Q: What does r²SCAN give for Zr2CoIrBi2 (space group Pm)?
A: The calculated least direct gap is 1.13 eV and the calculated band gap with spin-orbit coupling is 0.86 eV.